r2SCAN+rVV10 gives ZrS3 monolayer in contact with Au(111) a work of adhesion W_adh for rigid separation of 0.584 J/m2, an equilibrium interlayer distance d_eq of 2.84 angstrom, a WF of the contact of 5.211 eV and a vacuum level shift on adding the 2D layer of -0.418 eV.

HSE06 predicts that Ir in place of Ni at the interface of NiSi(001) on Si(001) (1.12×10¹⁴ per cm²) (remark: the contact is strongly strained; an idealized interface; the same calculation in r2SCAN failed its lab check) has an E(solute at interface) − E(solute in bulk NiSi) of -0.07 eV.

HSE06 predicts that carbon replacing germanium at the interface between NiGe(101) and Ge(111) (incorporated dose: 1.79x10^14 at/cm2) (remark: another sort of site lies lower; a lone dopant may differ; an idealized interface; the same calculation in r2SCAN failed its lab check) has an n-type Schottky barrier height of 0.59 eV and a Φ_Bp of 0.16 eV.

r2SCAN+rVV10 predicts that the trigonal Sb2Te(0001)/orthorhombic Cd2GeAs4(100) interface has a shortest interfacial contact distance of 2.65 angstrom and an interface dipole potential step ΔV of -0.63 eV.

HSE06 gives I-42d ZnGeP2(100) on P-4m2 Ga2AsP(001) [zincblende (100)], fit 4 (remark: not checked against measurements) a valence band lineup (film measured from the substrate) of -0.19 eV and a conduction band lineup (film measured from the substrate) of -0.09 eV.

r2SCAN+rVV10 gives P4/mbm Nb3Si2(110) on Pm-3m Ca3BiN(110) (remark: this method failed a lab check: work of separation) an ideal work of separation of 1.81 J/m2.

r2SCAN+rVV10 gives the cubic ZrC(100)/TaN(10-10) (P-6m2) interface an ideal work of separation of 1.20 J/m2, a shortest interfacial contact distance of 1.46 angstrom and a contact potential difference Φ(film) − Φ(substrate) of -1.34 eV.

r2SCAN+rVV10 with HSE06 band edges gives Pm-3m LiTl(110) on Fd-3m La2Hf2O7(110) (remark: this method failed a lab check: a barrier's change between two metals on one substrate) an electron injection barrier of 1.59 eV and a hole injection barrier of 4.32 eV.

r2SCAN gives a NiGa/AlN(10-10) stack an areal energy density of the interface of 1.86 J/m2.

r2SCAN with HSE06 band edges gives a ZrC/AlP(110) stack (remark: this method failed a lab check: a barrier's change between two contacts on one III–V crystal; this method failed a lab check: a barrier's change between two nitrides or other such compounds on Si or Ge) an electron injection barrier of 0.53 eV and a hole injection barrier of 1.73 eV.

r2SCAN+rVV10 gives the tetragonal ZrSiSe(001)/hexagonal V2AlC(0001) interface an ideal work of separation of 2.68 J/m2, a shortest interfacial contact distance of 2.45 angstrom and a contact potential difference Φ(film) − Φ(substrate) of 0.00 eV.

r2SCAN+rVV10 predicts that the orthorhombic InGaN2(010) [wurtzite (10-10)]/trigonal SiO2(10-10) interface has a shortest interfacial contact distance of 1.76 angstrom.

r2SCAN+rVV10 with HSE06 band edges gives monoclinic NbAs2(20-1)/cubic CdTe(110) (remark: this method failed a lab check: a barrier's change between two metals on one substrate) an electron injection barrier of 0.29 eV and a hole injection barrier of 1.00 eV.

r2SCAN+rVV10 gives the interface between Au(111) and TaSi2(0001) an ideal work of separation of 2.80 J/m2, a W_ad (capped at 2γ_metal) of 2.45 J/m2, a contact angle (CA) of 0 degrees and an interlayer distance at the interface of 2.17 angstrom.

r2SCAN+rVV10 gives the orthorhombic P2O5(100)/orthorhombic BaTiO3(010) interface an ideal work of separation of 1.17 J/m2, a shortest interfacial contact distance of 1.50 angstrom and an interface dipole potential step ΔV of 1.93 eV.

r2SCAN+rVV10 gives the cubic BP(111)B/cubic GaN(111)A heterojunction, fit 3 (remark: not checked against measurements) a valence band lineup (film measured from the substrate) of 1.57 eV and a conduction band lineup (film measured from the substrate) of 0.79 eV.